Simulation summary

Calculations on the reaction O-H* + Ru(EtCp)2 → O-Ru(EtCp)* + EtCpH (Ru(EtCp)2 = bis(ethylcyclopentadienyl)ruthenium) at a full inhibitor layer of (dimethylamino)dimethyl(octyl)silane (bound by SiMe2(nOct)(NMe2) + H* → SiC10H23* + C2H7N; 2.8 per nm²) on non-crystalline SiO₂ with 4.1 surface OH groups per square nanometer (supercell area 1.45 nm², p_gas = 10 Pa) with transition-state theory on rev-vdW-DF2//r2SCAN+rVV10 (remark: not checked against measurements; from a constrained structure, not a true saddle; one patch of a glass that a learned potential made; the slab has a lower form; with estimated vibrations) yield a common logarithm of the forward reaction rate coefficient (per second, from the adsorbed state) at 250 °C of -64.9.